Simulation summary

When CdZn4S5 in No. 8 is calculated with HSE06, the unit-cell parameter a is 12.93 Å, the length of lattice vector b is 3.887 Å and the length of lattice vector c is 9.563 Å.
We ran r2SCAN+D3(BJ) on a S_I center in AuI in No. 63 (sublattice concentration 1/16) and found that its unit-cell parameter a is 6.777 Å, its length of lattice vector b is 6.977 Å, its length of lattice vector c is 5.601 Å, its average bond length at the dopant site (2 nearest neighbors) is 2.296 Å and its volumetric strain based on volume per atom is -2.435 %.
When Sr substituting for Y in LaYGe3 in C2/c (1 in 6) is calculated with r2SCAN, the unit-cell parameter a is 4.406 Å, the length of lattice vector b is 27.00 Å, the length of lattice vector c is 4.030 Å, the average bond length at the dopant site (7 nearest neighbors) is 3.102 Å and the volumetric strain based on volume per atom is 1.555 %.
When LaMnFeSi2 in No. 119 is calculated with r2SCAN, the unit-cell parameter a is 4.114 Å, the length of lattice vector c is 10.60 Å, the ρ is 5.662 g/cm^3, the average nearest-neighbor distance is 2.620 Å and the shortest interatomic distance d_min is 2.482 Å.
When a Rh_Nb center in ilmenite-type LiNbO3 in No. 148 (sublattice concentration 1/8) is calculated with PBEsol, the unit-cell parameter a is 5.170 Å, the length of lattice vector c is 14.14 Å, the average bond length at the dopant site (6 nearest neighbors) is 1.966 Å and the volumetric strain based on volume per atom is -0.988 %.
When an O_N center (site 5 of 6) in HfNb3Mo2N6 in No. 156 (O doping level: 4.17%) is calculated with r2SCAN, the unit-cell parameter a is 2.973 Å, the length of lattice vector c is 16.68 Å, the average bond length at the dopant site (6 nearest neighbors) is 2.293 Å and the volumetric strain based on volume per atom is 0.458 %.
We ran r2SCAN on Au2Ag3In2 in No. 12 and found that its unit-cell parameter a is 9.695 Å, its length of lattice vector b is 3.948 Å and its length of lattice vector c is 6.937 Å.
When V2CS2 in No. 164 is calculated with r2SCAN+D3(BJ), the unit-cell parameter a is 3.045 Å, the length of lattice vector c is 8.328 Å, the ρ is 4.422 g/cm^3, the average nearest-neighbor distance is 2.179 Å and the mean interlayer distance is 8.328 Å.
We ran r2SCAN on GeSiC3 in No. 8 and found that its unit-cell parameter a is 10.36 Å, its length of lattice vector b is 2.867 Å and its length of lattice vector c is 7.649 Å.
When Ti2Ir2Co2ZnGa in P-4m2 is calculated with r2SCAN, the unit-cell parameter a is 4.236 Å and the length of lattice vector c is 5.968 Å.
We ran r2SCAN on an In_Zn center in FrZnAs in No. 187 (sublattice concentration 1/12) and found that its unit-cell parameter a is 4.287 Å, its length of lattice vector c is 6.109 Å, its average bond length at the dopant site (3 nearest neighbors) is 2.619 Å and its volumetric strain based on volume per atom is 2.118 %.
We ran r2SCAN on Ba2Ag3In6 in No. 189 and found that its unit-cell parameter a is 8.677 Å, its length of lattice vector c is 4.696 Å, its ρ is 6.980 g/cm^3, its average nearest-neighbor distance is 2.949 Å and its shortest interatomic distance d_min is 2.772 Å.